HfO2 on SiO2/Si(001), Si atom (bonded to 2 O at 1.63 to 1.64 Å and 2 Si at 2.32 to 2.37 Å; 4.1 Å from the defect's centre; 0.6 Å into the Si from the Si/SiO2 interface at the channel's upper face) at interstitial H (charge -1; 2.2 Å into the amorphous SiO2 from the Si/SiO2 interface at the channel's upper face) in a stack / HSE06 (remark: one small model of the interface; includes a wider rearrangement of the stack) / q_Si (IAO, ground state): 1.07 e
nitrided SiO2 layer on (001)-oriented Si, Si atom (bonded to 1 F at 1.66 Å, 1 N at 1.73 Å and 2 Si at 2.33 to 2.37 Å; bonded to the added F; 1.3 Å into the Si from the interface) at a regular Si-Si bond with added 2 F (charge 0; 1.3 Å into the Si from the interface) in a stack / HSE06 (remark: one small model of the interface) / q_Si (IAO, ground state): 0.95 e